Computed values

We ran PET-OMat-S (machine-learned potential) on trigonal ordered In0.5Ga0.5P0.5Sb0.5 (space group P3m1) (biaxially strained by +1.2% in the (0001) plane) and found that its lowest zone-center optical phonon frequency (negative if imaginary) is 45.44 cm-1.